Computed values

ωB97M-V//ωB97X-D3(BJ) predicts that the gas-phase dissociative electron attachment e⁻ + SnMe3(OSiH3) → SnMe3⁻ + SiH3O (remark: not checked against measurements) has a thermochemical threshold energy at 0 K of 2.81 eV. PBE0-D3(BJ)//ωB97X-D3(BJ) gives the gas-phase dissociative electron attachment e⁻ + WCl4(NH2) → WCl3(NH2)⁻ + Cl (remark: not checked against measurements) a thermochemical threshold energy at 0 K of 1.52 eV.